Simulation summary

non-crystalline In–Ga–Zn oxide with [In]:[Ga]:[Zn] = 10:1:1, In atom (neighbours O at 1.99, 2.05, 2.06 and 2.07 Å; nearest metal Zn at 3.15 Å; 2.17 Å from the defect) at an O vacancy (charge +2; the missing O was bonded to 4 In; nearest metals In at 2.0 Å, In at 2.2 Å, In at 2.3 Å, In at 2.3 Å and Ga at 3.4 Å) | DFT (r2SCAN) (remark: not checked against measurements; a learned potential made the glass; without the cell's charged background, about 0.2 eV higher per unit of positive charge; with the core hole its sign may differ) | initial-state contribution to the In 1s binding energy shift from the average over In atoms in the defect-free film 0.09 eV | initial-state chemical shift of the In 1s XPS binding energy from the same atom's defect-free value 0.65 eV
amorphous oxide of In and Zn in the atomic ratio 2:1, In atom (bonded to 6 O; 3.08 Å from the defect) at interstitial H (charge +1; as a hydroxyl; nearest metals In at 2.7 Å, In at 2.8 Å, Zn at 2.8 Å, In at 2.9 Å and In at 3.1 Å) | DFT (r2SCAN) (remark: not checked against measurements; a learned potential made the glass; without the cell's charged background, about 0.2 eV higher per unit of positive charge; with the core hole its sign may differ) | initial-state contribution to the In 1s binding energy shift from the average over In atoms in the defect-free film 0.24 eV | initial-state chemical shift of the In 1s XPS binding energy from the same atom's defect-free value 0.20 eV
amorphous oxide of In and Zn in the atomic ratio 1:1, In atom (bonded to 5 O; to 6 O without the defect; 2.88 Å from the defect) at an O vacancy (charge 0; the missing O was bonded to 3 In and 1 Zn; nearest metals Zn at 1.6 Å, In at 2.0 Å, In at 2.0 Å, In at 2.9 Å and In at 3.1 Å) | DFT (r2SCAN) (remark: not checked against measurements; a learned potential made the glass; with the core hole its sign may differ) | initial-state contribution to the In 1s binding energy shift from the average over In atoms in the defect-free film 0.24 eV | initial-state chemical shift of the In 1s XPS binding energy from the same atom's defect-free value 0.12 eV
amorphous oxide of In and Zn in the atomic ratio 1:2, In atom (bonded to 6 O; 2.69 Å from the defect) at interstitial H (charge +1; as a hydroxyl; nearest metals Zn at 2.4 Å, Zn at 2.5 Å, Zn at 2.6 Å, Zn at 2.7 Å and In at 2.7 Å) | DFT (r2SCAN) (remark: not checked against measurements; a learned potential made the glass; without the cell's charged background, about 0.2 eV higher per unit of positive charge; with the core hole its sign may differ) | initial-state contribution to the In 1s binding energy shift from the average over In atoms in the defect-free film 0.27 eV | initial-state chemical shift of the In 1s XPS binding energy from the same atom's defect-free value 0.21 eV